{"compound": "I-42d ZnCN2(110) on R-3m AgScO2(0001)", "method": "r2SCAN+rVV10 with HSE06 band edges", "valence offset (film less substrate) [eV]": -2.66, "conduction offset (film less substrate) [eV]": -1.27}